Computed values

PBE+D3(BJ) predicts that PtSO in R3m (on the lattice of NiSO) has a lowest optical phonon at the zone centre (negative if imaginary) of 364.1 cm⁻¹.